Simulation summary

| Compound | Symmetry | Method | Result |
|---|---|---|---|
| LiYbGaF6 | #163 | r2SCAN | imaginary part of the interband dielectric function at 3 eV 0.13; imaginary part of the interband dielectric function at 5 eV 0.07 |
| SrAg2GeF8 | #10 | r2SCAN | number of electrons in occupied 2p states per F atom 5.7; occupied F 2p band centre relative to the VBM -4.33 eV |
| cubic perovskite PbVO3 | - | HSE06 | theoretical E_g 0.44 eV |
| La3Mg7Ge4 | #12 | r2SCAN | Mg–Ge nearest-neighbor distance 2.71 Å; La–Ge nearest-neighbor distance 3.25 Å |